First-principles data

| compound | symmetry | system | functional | Seebeck coefficient at 300 K (doping 1e+18 per cm³) [μV/K] | Seebeck coefficient at 300 K (doping 1e+19 per cm³) [μV/K] | Seebeck coefficient at 300 K (doping 1e+20 per cm³) [μV/K] | Seebeck coefficient at 300 K (doping 1e+21 per cm³) [μV/K] |
|---|---|---|---|---|---|---|---|
| Ag<sub>3</sub>SbS<sub>3</sub> | P2<sub>1</sub>/c | electrons in the conduction band | r²SCAN with spin–orbit coupling | -538 | -346 | -183 | -66 |